First-principles data

Formula & Space group & Theory & Remark & Hole eff. mass (directional harmonic avg.) [mₑ] \\
\hline
Zn2SiO4 & Cmmm & r2SCAN-L & doubtful & 1.838 \\